Computed values

Ga₂MgSc (1 0 0) surface (P4/mmm), ScGa-terminated, with MgGa beneath by r²SCAN => vacuum work function 3.68 eV
Zr₄SbAsP₂ (0001) surface (P-6m2), terminated by half a layer of Sb, with Zr beneath by r²SCAN => surface energy γ 1.65 J m⁻²
CoZr₅Sb₃ (10-10) surface (P6₃/mcm), Sb-terminated, with Zr beneath by r²SCAN => Co magnetic moment (topmost sites, within atomic spheres) 0.91 μ_B
Sn₅Sr₃S₁₂ (Ia-3d) by r2SCAN+rVV10 => Sn–S nearest-neighbor distance 2.42 Å, Sr–S nearest-neighbor distance 3.08 Å